Formula, Space group, Case, Theory, Remark, Result
bond scission in adsorbed C₂H₄ yielding CH₂CH* + H* on the Si/Ti-terminated (131) plane of the C54 polymorph of TiSi₂ (Miller indices for a < b < c), -, -, r2SCAN+rVV10//rev-vdW-DF2, "the same calculation in rev-vdW-DF2 missed its lab check; the barrier may be too low, as DFT didn't follow the whole path", energy barrier for the surface reaction from the adsorbed initial state 0.95 eV; transition-state energy referenced to the vapor-phase reactant -0.56 eV
CH₃NHCH₂CH₂* → CH₃NHCH₂CH* + H* on Ni/Si-terminated NiSi(111), -, -, rev-vdW-DF2, not checked against measurements, ΔE of reaction with adsorbates at infinite separation -0.22 eV
bare Cu(111), -, "O atom (bonded to 2 H, and to Cu of the surface) of intact adsorbed H2O, coverage 1.14 per nm²", PBEsol ΔSCF on r2SCAN+rVV10 geometries, not checked against measurements, XPS chemical shift of O 1s vs. O bonded to 2 H in H₂O(g) (adsorbate-free surface work function added) -1.88 eV
InGaZnO₄ in the amorphous phase, -, "O atom (neighbours Ga at 1.87 Å (which has 4 O), Zn at 1.93 Å (4 O), In at 2.08 Å (5 O); 2.76 Å from the defect) at an O vacancy (charge +2; the missing O was bonded to 2 In and 1 Zn; nearest metals Zn at 2.0 Å, In at 2.1 Å, In at 2.3 Å, Zn at 2.7 Å and Zn at 3.1 Å), broadening width 1 eV, energies corrected to reproduce the experimental peak in ZnO", r2SCAN with a full core hole, not checked against measurements; a learned potential made the glass, cross section at the 1st of 3 maxima in the O K-edge NEXAFS spectrum 1.02 Mb; oxygen K-edge photoabsorption cross section at peak 2 of 3 0.94 Mb; O K-edge absorption cross section at the 3rd of 3 peaks 0.51 Mb
reaction SiBr* → Br* + Si* on Si-terminated TiSi(210) (axes b < c < a), -, -, rev-vdW-DF2, this method missed its lab check, energy barrier for the surface reaction from the adsorbed initial state 0.06 eV
Si₂N₂O glass, -, "reaction Si-O + H2 → Si-H + H-O of one molecule with one Si-O bond, representative scissile bond of 1.65 Å, attacked Si center bearing 1 O and 3 N, departing O 2-fold coordinated by Si with a bond angle of 115°", PBE0-D3(BJ) on r2SCAN+rVV10 geometries, "barely checked against measurements; a learned potential made the glass; probably about 0.2 eV too low, to judge by coupled cluster on molecules", transition-state energy relative to the gas-phase molecule and pristine glass 2.98 eV; activation barrier ΔE‡ referenced to the molecule's most stable precursor state at the bond 2.58 eV
3-atom Ni cluster on a free-standing MoS₂ monolayer with 1/16 of the top-layer S atoms removed, -, "minimum-energy configuration found, non-reacted with the surface", r2SCAN+rVV10, this method missed its lab check; each separated part has a vacancy of its own, "energy gain per atom on clustering of isolated adatoms (positive if clustering is favorable) -0.37 eV; binding energy of one atom to the rest of the adsorbed cluster, relative to an isolated adatom (positive if bound) -0.05 eV"
the reaction Mo(CH2CHCH2)* → Mo(CH2CCH2)* + H* on Mo(111), -, -, rev-vdW-DF2, this method puts whole depositions too far uphill, ΔE of reaction with adsorbates at infinite separation -0.04 eV
the gas-phase reaction Ga(SiH3)Cl2 → Ga(SiH3)Cl + Cl, -, -, a collision-limit estimate on ωB97M-V//PBE0-D3(BJ), not checked against measurements, "log10 k_∞ (s⁻¹), upper bound, 200 °C -29.2; log10 k_∞ (s⁻¹), upper bound, 300 °C -21.2; log10 k_∞ (s⁻¹), upper bound, 400 °C -15.6"
the gas-phase reaction SiCl2F2 → SiClF2 + Cl, -, -, r2SCAN+rVV10//PBE0-D3(BJ), -, Δ_rH(298 K) 471.0 kJ mol⁻¹
gas-phase reaction Hf(CH3)2Cp2 + cyclo[CH2SiH2CH2SiH2] → Hf(CH2SiH2CH2SiH2CH3)(CH3)Cp2, -, second reactant: a molecular model of a carbosilane ring of two Si; surface modeled: a low-k organosilicate, PBE0-D3(BJ)//ωB97X-D3(BJ), not checked against measurements, Δ_rH(298 K) -108.9 kJ mol⁻¹
β-Si3N4(0001) with 6.0 F and 6.0 NH per nm², -, "recoil ejection of SiF from the surface, kick 25° from the outward normal at a random open azimuth to the group SiF as a whole, which has 3 Si-N bonds to the surface and whose Si lies 1.28 Å below the highest atom, 1.50 nm² cell at 0 K", r2SCAN molecular dynamics, not checked against measurements; the threshold for a recoil of one of its atoms alone could be quite different, minimum recoil kinetic energy needed to escape the surface 21.3 eV; threshold recoil energy / frozen-atom removal energy 1.61
5-atom Ir nanocluster on the (101) face of α-cristobalite SiO₂ carrying 2.4 Me3SiO groups/nm² and 2.4 OH groups/nm², -, "minimum-energy configuration found, non-reacted with the surface", r2SCAN+rVV10, this method missed its lab check; may include a change of the surface itself; an atom lies within the surface; rests on an intact structure that is metastable against reacting with the surface, "energy gain per atom on clustering of isolated adatoms (positive if clustering is favorable) 2.23 eV; binding energy of one atom to the rest of the adsorbed cluster, relative to an isolated adatom (positive if bound) 2.87 eV; ΔE per atom relative to bulk metal 3.50 eV; per-atom atomisation energy of the adsorbed cluster into gas-phase atoms, leaving the clean slab 4.08 eV; energy cost of dividing into two surface-bound clusters with 3 and 2 atoms 3.75 eV"
periclase (MgO), -, "pair made of a N atom occupying an O lattice site and a Mg monovacancy (N_O–V_Mg), charge -2, spin 1/2, about C4v symmetry, nucleus: O with 6 Mg at 2.07 to 2.13 Å, 3.01 Å from the atom with the most spin, mean of 4 alike", DD-PBE0 on HSE06 geometries, -, "¹⁷O Fermi contact term 1.86 MHz; oxygen-17 anisotropic hyperfine constant b, defined by A∥ = a + 2b -0.15 MHz; nuclear quadrupole coupling constant of ¹⁷O 0.34 MHz; N↑ − N↓ in the atom's Voronoi cell -0.001 electrons"
O-doped wurtzite AlN with O on 6.25% of anion sites and charge-compensating vacancies on 2.08% of cation sites, -, "(0001) epilayer, biaxial strain ε_∥ = -1%, cell contents Al₄₇N₄₅O₃", r2SCAN+rVV10, -, "volume per cation site 20.40 Å3; c-to-a ratio 1.624; u_avg (wurtzite internal parameter) 0.3796; (σ_xx + σ_yy)/2 with z along the plane normal, tensile positive -4.9 GPa"
adsorbate-free Rh(111), -, "surface Rh atom (bonded to H and 9 Rh; level with the adsorbate-free surface's top heavy atom; one of 2 alike) beside reacted CH2 (split into CH (on Rh) and H (on Rh)), adsorbed at a surface density of 1.01 × 10¹⁴ per cm²", r2SCAN ΔSCF on r2SCAN+rVV10 geometries, other products may be lower, "Rh 3d5/2 binding energy (referenced to the Fermi level, calibrated to one measured line) 306.75 eV; binding energy offset of the rhodium 3d5/2 photoemission peak from the substrate's own peak -0.47 eV; initial-state part of BE(Rh 3d5/2) − BE(substrate Rh 3d5/2) -0.52 eV; Rh 3d5/2 XPS shift due to final-state effects, measured from the substrate's own peak 0.05 eV"
OH-terminated α-Al₂O₃(0001) with a bridging-OH coverage of 15.3 per nm², -, "reaction O-H* + Mo(NtBu)2(NMe2)2 → O-Mo(NtBu)2(NMe2)* + HNMe2 (first ligand exchange), in-plane supercell area 1.37 nm²", r2SCAN+rVV10, -, ZPE(TS) − ZPE(adsorbed state) -0.08 eV; zero-point energy correction to the transition-state energy relative to the separated reactants -0.07 eV; zero-point correction to E_ads before reaction 0.01 eV
Ca/Ge co-substituted wurtzite AlN with cation-site fractions of 12.5% Ca and 12.5% Ge, -, "zero stress, one Al₃₆Ca₆Ge₆N₄₈ special quasirandom structure (SQS), single-domain", DFT-LDA, not checked against measurements, e33 1.49 C/m²; e31 -0.59 C/m²; e15 -0.41 C/m²; effective e31 of a clamped film -1.13 C/m²
gas-phase dissociation Sb(NMe2)2 → Sb(NMe2) + NMe2, -, -, B2GP-PLYP-D3(BJ)//ωB97X-D3(BJ), not checked against measurements; a ground state's spin is unsure, 0 K bond dissociation energy 2.08 eV
tetragonal (P42/nmc) HfO2 with Yb on 12.5% of the cation sites and compensating vacancies on 3.12% of the O sites, -, "stress-free, one quasi-random Hf28Yb4O62 cell", r2SCAN+rVV10, "this method missed its lab check; the tetragonal cell is distorted, and is tetragonal only on average", E − E_Pca2_1 -10.2 meV per formula unit
amorphous In-Ga-O with In:Ga = 2:1, -, "In atom (bonded to 6 O; 3.85 Å from the defect) at an O vacancy holding one H (charge -1; as H on metal; the missing O was bonded to 3 In and 1 Ga; nearest metals In at 1.7 Å, Ga at 2.2 Å, In at 2.2 Å, Ga at 2.5 Å and Ga at 3.5 Å)", r²SCAN, "such values missed their lab check, which had only other elements; a learned potential made the glass; metals trap two of the electrons, and in HSE06 such forms are almost never as stable as charge +1", ¹¹⁵In quadrupolar coupling constant C_Q 120 MHz; asymmetry η_Q of the quadrupole coupling tensor 0.29
the reaction Ir(Me-amd)(CO)2* → Ir(CH3NC(CH3)NCH2)(CO)2* + H* on Al/Ir-terminated IrAl(110), -, "Me-amd: N,N'-dimethylacetamidinate", r2SCAN+rVV10//rev-vdW-DF2, the same calculation in rev-vdW-DF2 missed its lab check, energy barrier for the surface reaction from the adsorbed initial state 0.59 eV; transition-state energy referenced to the vapor-phase reactant -2.90 eV
"polar orthorhombic Hf₀.₅Zr₀.₅O₂ (S.G. 29, Pca21), 1.56% O site vacancies, uncompensated", -, "in-plane cell vectors of the polar phase's (001) plane scaled by -2% biaxial strain, own orientation of lowest energy, one special quasi-random Hf₁₆Zr₁₆O₆₃ cell", DFT-LDA, not checked against measurements, calculated bandgap energy (counting any defect levels) 1.36 eV
gas-phase dissociation Hf(SiMe3)Cl3 → HfCl3 + SiMe3, -, -, r2SCAN-D4//ωB97X-D3(BJ), not checked against measurements, 0 K bond dissociation energy 2.53 eV
"pyrrole adsorbed on 4H-SiC(0001), with one OH on each top Si atom", -, "coverage 1.02 per nm², intact", RPBE-D3//r2SCAN+rVV10, not checked against measurements; an idealized termination, adsorption energy E_ads (negative = exothermic) -0.40 eV
Al₂SiO₅ glass, -, "reaction Al-O + HF → Al-F + H-O of one molecule with one Al-O bond, for a single typical 1.8 Å bond, target Al 4-fold coordinated by O, leaving O attached to 1 Si and 2 Al at 92° and 138° to the bond", PBE0-D3(BJ) on r2SCAN+rVV10 geometries, the same calculation in r2SCAN+rVV10 missed its lab check on reaction energies; a learned potential made the glass; the search is unsure in glasses with a metal, "reaction energy ΔE referenced to the isolated molecule and the bare glass, negative if favorable 0.23 eV"
"W(NtBu)2(NMe2)2 adsorbed on Si(100)-(2×1), with one OH and one H on each dimer, and every OH on the same side of the row", -, 0.42 intact molecules per nm², rev-vdW-DF2//r2SCAN+rVV10, not checked against measurements, adsorption energy E_ads (negative = exothermic) -0.84 eV
Co, P6₃/mmc, "Oᵢ diffusion, ferromagnetic, in the slowest direction, nearly isotropic", r2SCAN + harmonic transition-state theory on rescaled RPBE geometries and vibrations, the same calculation in RPBE missed its lab check on diffusivities; this functional tends to overestimate metals' moments, "log10 diffusivity (m²/s, T = 100 °C) -19.1; log10 diffusivity (m²/s, T = 400 °C) -13.6; log10 diffusivity (m²/s, T = 800 °C) -11.1; effective activation energy of diffusivity, −k_B d(ln D)/d(1/T), at 400 °C 0.91 eV; log10 D_0 (D_0 in m²/s, T = 400 °C) -6.8"
substitutional Ga at the Ta site 1.3 Å below the Al-terminated Al₃Ta(110) surface, -, Ga does not stay on-site when relaxed, r2SCAN+rVV10 on rescaled rev-vdW-DF2 geometries, the same calculation in rev-vdW-DF2 missed its lab check on pure metals, "substitution energy of Ga for Ta (Ga referenced to gas-phase GaH₃ minus 3/2 H₂, Ta to solid Ta) 0.25 eV; segregation energy ΔE_seg referenced to a like site 4.0 Å beneath the surface (negative values favour this site) -0.58 eV"
β-ZrF₄ (1̄11) surface, -, "reaction Zr(hfac)* + F* + Hhfac(g) → Zr(hfac)2* + HF(g) at a top Zr atom (originally bonded to 6 F), 1.80 nm² slab cell", RPBE//r2SCAN+rVV10, not checked against measurements, energy change on ligand uptake 1.02 eV
clean ruthenium (0001) surface, -, "reaction nPrCOOH → C4H7O2* + H* (by C-H scission; nPrCOOH = butanoic acid), in-plane cell area 1.01 nm²", r2SCAN+rVV10, this method missed its lab check on barriers, energy barrier with respect to the adsorbed state 0.24 eV; E_TS relative to the separated reactants -1.03 eV
isolated neutral F–Nb atom pair, -, "lowest-energy state found, with respect to the isolated atoms", scalar-relativistic r2SCAN, not checked against measurements, potential energy of interaction with the atoms 0.2 Å apart 7072.6 eV; potential energy of interaction with the atoms 0.25 Å apart 4433.8 eV; potential energy of interaction with the atoms 0.3 Å apart 2895.2 eV; potential energy of interaction with the atoms 0.35 Å apart 1967.0 eV; potential energy of interaction with the atoms 0.4 Å apart 1388.0 eV; potential energy of interaction with the atoms 0.45 Å apart 1012.0 eV